Simulation summary

Crystal & Symmetry & Method & V/N [A^3/atom] \\
\hline
In$_{3}$Ti$_{2}$Hf$_{3}$ & Immm & HSE03 & 20.5 \\